Simulation summary

With r2SCAN meta-GGA, we obtain for Fe<sub>6</sub>MnGe (P-6m2) a modulus of the germanium nuclear quadrupole coupling e²Qq/h of 1.41 MHz and a highest-frequency Ge NQR line of 0.236 MHz. With r2SCAN meta-GGA, we obtain for Ti<sub>3</sub>Zr<sub>2</sub>Hf<sub>2</sub> (C2/m) a R(450 nm) of 56 %, a R(550 nm) of 56 %, a R(633 nm) of 61 % and a R(650 nm) of 61 %.